DFT results

With r2SCAN meta-GGA, we obtain for BaZr5N7 (Cmcm, #63) an absorption of a small sphere in water (400 to 700 nm) of 3.6 μm²/μm³ and an absorption of a small sphere in water (700 to 1350 nm) of 11 μm²/μm³.

Calculations on MnAgZn2 (Fm-3m, #225) with r2SCAN meta-GGA yield an absorption of a small sphere in water (400 to 700 nm) of 26 μm²/μm³ and an absorption of a small sphere in water (700 to 1350 nm) of 4.0 μm²/μm³.

Calculations on BaCa2LaNi (P4/mmm, #123) with r2SCAN meta-GGA yield an absorption of a small sphere in water (400 to 700 nm) of 30 μm²/μm³ and an absorption of a small sphere in water (700 to 1350 nm) of 7.5 μm²/μm³.

Calculations on YAu2Al5 (Immm) with r2SCAN meta-GGA yield an absorption of a small sphere in water (400 to 700 nm) of 9.4 μm²/μm³ and an absorption of a small sphere in water (700 to 1350 nm) of 3.8 μm²/μm³.

With r2SCAN meta-GGA, we obtain for HfPdIn (P-62m, #189) an absorption of a small sphere in water (400 to 700 nm) of 13 μm²/μm³ and an absorption of a small sphere in water (700 to 1350 nm) of 3.6 μm²/μm³.

Calculations on Mg2AgZn3 (Fmmm, #69) with r2SCAN meta-GGA yield an absorption of a small sphere in water (400 to 700 nm) of 8.1 μm²/μm³ and an absorption of a small sphere in water (700 to 1350 nm) of 3.1 μm²/μm³.

With r2SCAN meta-GGA, we obtain for BaCa2IrO5 (Immm) an absorption of a small sphere in water (400 to 700 nm) of 3.2 μm²/μm³ and an absorption of a small sphere in water (700 to 1350 nm) of 17 μm²/μm³.

Calculations on ScPd6As (P4/mmm, #123) with r2SCAN meta-GGA yield an absorption of a small sphere in water (400 to 700 nm) of 11 μm²/μm³ and an absorption of a small sphere in water (700 to 1350 nm) of 4.5 μm²/μm³.

Calculations on La2MgNi4Sb3 (P-4m2, #115) with r2SCAN meta-GGA yield an absorption of a small sphere in water (400 to 700 nm) of 19 μm²/μm³ and an absorption of a small sphere in water (700 to 1350 nm) of 8.5 μm²/μm³.

With r2SCAN meta-GGA, we obtain for ordered Ta0.5Nb0.5Mo2 (Cmmm, #65) an absorption of a small sphere in water (400 to 700 nm) of 9.8 μm²/μm³ and an absorption of a small sphere in water (700 to 1350 nm) of 3.9 μm²/μm³.

With r2SCAN+rVV10, we obtain for La6SiAs2Se3 (C2/m, #12) an absorption of a small sphere in water (400 to 700 nm) of 11 μm²/μm³ and an absorption of a small sphere in water (700 to 1350 nm) of 13 μm²/μm³.

With r2SCAN meta-GGA, we obtain for CaHg2 (P6/mmm, #191) an absorption of a small sphere in water (400 to 700 nm) of 30 μm²/μm³ and an absorption of a small sphere in water (700 to 1350 nm) of 3.6 μm²/μm³.

With r2SCAN meta-GGA, we obtain for Mg5Zn4Sn (P4/mmm, #123) an absorption of a small sphere in water (400 to 700 nm) of 8.3 μm²/μm³ and an absorption of a small sphere in water (700 to 1350 nm) of 1.0 μm²/μm³.

Calculations on TiNbNi6 (P-6m2, #187) with r2SCAN meta-GGA yield an absorption of a small sphere in water (400 to 700 nm) of 7.2 μm²/μm³ and an absorption of a small sphere in water (700 to 1350 nm) of 2.2 μm²/μm³.

With r2SCAN meta-GGA, we obtain for Sc5Rh4Al (P4/mmm, #123) an absorption of a small sphere in water (400 to 700 nm) of 20 μm²/μm³ and an absorption of a small sphere in water (700 to 1350 nm) of 5.9 μm²/μm³.

Calculations on TiTa6W5 (Immm) with r2SCAN meta-GGA yield an absorption of a small sphere in water (400 to 700 nm) of 14 μm²/μm³ and an absorption of a small sphere in water (700 to 1350 nm) of 5.2 μm²/μm³.